Calculated properties

crystal, space group, case, theory, remark, result
Pca2₁ HfO2 with La on 6.25% and Ta on 6.25% of the cation sites, -, "(001) film with ε_xx = ε_yy = 0% in the film plane, one Hf28La2Ta2O64 SQS supercell, homogeneous reversal, former spacer layers carrying the polarization afterwards and former polar layers acting as spacers", HSE06 on r2SCAN+rVV10 geometries, not checked against measurements, ferroelectric switching barrier 57.1 meV per formula unit
otherwise clean AlN(10-10), -, "reaction NH3(g) + H* → NH2* + H2(g) (exchange with a surface group; the molecule's H atom bonds to the surface group's H atom, and the rest of the molecule stays on the surface) at a surface Al atom, 1.23 nm² cell", r2SCAN+rVV10, not checked against measurements; a higher saddle may lie on the way; the barrier may be largely the molecule's release from another site; the saddle covers only a later part of the step; the saddle covers only part of the step; the saddle may be that of another motion, reverse activation energy from the adsorbed products 0.04 eV
otherwise H-covered Si(001)-2×1, -, "band of the Si-Cl stretch of Cl bonded to Si (one mode per cell) at the reacting site after the step BCl3(g) → BCl2* + Cl* (at the two atoms of one dimer (bare Si and bare Si)), 2.4 nm² cell", DFT-PBEsol, not checked against measurements; the product may have lower forms, IR intensity per cell with the field normal to the surface 17 km/mol
As2Se3, C2/m, interstitial Mn, r2SCAN+rVV10, -, "net atomic charge of Mn from Bader analysis, defect charge state +2 1.16 e; net atomic charge of Mn from Bader analysis, defect charge state -1 1.00 e"
α-cristobalite SiO2(101) surface with 4.9 single silanol groups per nm², -, "band of the bend of OH bonded to Si (the highest in wavenumber of 3 such; one mode per cell) at the reacting site after the step O-Ru(C5H5)(CO)2* + H2O → O-Ru(OH)(CO)2* + CpH (earlier: RuCpEt(CO)2 binds at O-H and loses Et as C2H6), simulation cell of 1.6 nm²", r2SCAN+rVV10, such values missed their lab check in r2SCAN+rVV10; the product may have lower forms, harmonic normal-mode frequency 1256 cm⁻¹; harmonic frequency of the deuterated isotopologue (D replacing H) 911 cm⁻¹
"a-Si3N4 (4.3 F nm⁻², 4.3 NH nm⁻²)", -, "etch step (*N)2(*NH)SiF + HF(g) → (*N)(*NH)SiF2 + *NH (HF breaking the Si-N back bond (to *N)), fourfold-coordinated Si, initially 1.59 Å from F and 1.69/1.80/1.84 Å from its N neighbors, 1.80 Å bond dissociates, 1.16 nm² simulation cell", transition-state theory on RPBE//r2SCAN+rVV10, "r2SCAN+rVV10 missed its lab check on barriers; its edge-sharing tetrahedra may be unusually reactive; one patch of a glass that a learned potential made; one site of one small amorphous model; the surface is metastable, as it has a lower form", "log10 reaction rate (s⁻¹ per free site, from gas, 1 Torr, 25 °C) -16.4; log10 reaction rate (s⁻¹ per free site, from gas, 1 Torr, 250 °C) -8.5; log10 reaction rate (s⁻¹ per free site, from gas, 1 Torr, 600 °C) -4.2; log10(k/s⁻¹) for barrier crossing from the adsorbed state at 25 °C -10.1; log10(k/s⁻¹) for barrier crossing from the adsorbed state at 250 °C -0.8"
"substitutional silicon (Si_Ga) near the interface in an amorphous SiO2-on-InGaZnO4 stack, both layers amorphous", -, "3.7 Å into the amorphous InGaZnO4 from interface 2, at a site bonded to 5 O, Fermi level at the VBM of amorphous InGaZnO4, against Si and α-Ga", DFT (r2SCAN), one site in one model; not checked against measurements, E_f (q = +1) -4.64 eV
gaseous W((CH3)3CNH)((CH3)3CN)(N(CH3)2)2Cl, -, -, ωB97X-D3(BJ), -, electric dipole moment 4.21 D
pre-reaction complex of the gas-phase ligand exchange NbH2Cl3 + SiH4 → NbH3Cl2 + SiH3Cl, -, multiplicity: singlet, ωB97X-D3(BJ), -, d(Si–Cl) for the bond formed by the reaction 3.21 Å; MBO(Si–Cl) for the bond formed during the reaction 0.05
m-hafnium(IV) oxide, -, "Ti–O defect pair (Ti_Hf–O_i), charge -1, spin 1/2, about C1 symmetry, nucleus: Hf with 8 O at 2.05 to 2.33 Å, 2.12 Å from the atom with the most spin", DD-PBE0 on HSE06 geometries, this charge is never the stable one; the isotropic part lacks core polarization, ¹⁷⁷Hf isotropic hyperfine parameter a_iso -25.6 MHz; ¹⁷⁷Hf dipolar HFC A_dip (A∥ = A_iso + 2A_dip) -0.59 MHz
amorphous indium zinc oxide with an atomic In:Zn ratio of 1:1, -, "O atom (bonded to 3 In and 1 Zn at 2.10 to 2.24 Å), defect-free quenched configuration #6", LAK on r2SCAN geometries, such values missed their lab check; a learned potential made the glass, ¹⁷O quadrupole coupling C_Q (eQV_zz/h) 2.50 MHz
Mo(NH3)P(PF3)2* → MoP(PF3)2* + NH3* on the Mo/N-terminated β-Mo2N(001) surface, -, -, harmonic transition-state theory on r2SCAN+rVV10//rev-vdW-DF2, the same calculation in rev-vdW-DF2 missed its lab check on barriers, log10 of the forward rate coefficient in s⁻¹ at 200 °C 1.5; log10 of the forward rate coefficient in s⁻¹ at 300 °C 3.5; log10 of the forward rate coefficient in s⁻¹ at 400 °C 4.9
unsupported ultrathin film of rutile-phase SnO2 (P42/mnm) consisting of 4 cation planes parallel to (110), -, "2×1 supercell, on each face 1 × (3 O → 2 N) per 43 Å²", LDA on r2SCAN+rVV10 geometries, not checked against measurements, "γ_surf (mean of both faces, relative to the crystal and free NH3 and H2O at 0 K) 2.6 J/m²; energy relative to bulk rutile (P42/mnm) and free NH3 and H2O at 0 K 880.6 meV per cation; energy of the substituted film plus released H2O minus that of the bare film plus consumed NH3, per 3 O replaced by 2 N 3.434 eV; absolute vacuum-level difference between the two surfaces 0.00 eV"
Hf(CH3)(NH2)Cp2 adsorbed on Hf/N-terminated HfN(100), -, -, rev-vdW-DF2, -, nearest surface N distance from adsorbate Hf 2.25 Å; minimum Hf-Hf bond length between adsorbate and surface 3.19 Å; nearest surface Hf distance from adsorbate C 2.38 Å; nearest surface Hf distance from adsorbate H 2.31 Å; nearest surface Hf distance from adsorbate N 2.24 Å; length of the longest Hf-C bond within the adsorbed species 2.83 Å
Cd-site-doped CdTe (F-43m) with 4.5×10²⁰ In atoms per cm³ (3.12% of that sublattice), -, "periodic doping, neutral charge state, lattice vectors held at pristine r2SCAN+rVV10 values, SOC off", TASK on r2SCAN geometries, not checked against measurements; its carriers are neither clearly free nor bound, M_tot per dopant 0.97 μ_B; local magnetic moment of In 0.17 μ_B; spin magnetic moment on the atoms coordinating In 0.38 μ_B
Al-site-doped AlP (F-43m) with 3.8×10²⁰ Sn atoms per cm³ (1.56% of that sublattice), -, "periodic neutral impurities, r2SCAN lattice of the undoped host, spin-orbit coupling neglected", LAK on r2SCAN geometries, the same calculation in HSE06 missed its lab check, "computed ΔE_g (undoped host, same electron density, jellium background) -0.001 eV; optical mass m_opt with the donors replaced by host atoms and jellium at the same free-electron count 0.419 m₀; unscreened plasma frequency of the undoped host with the same number of electrons in a jellium background 1.12 eV"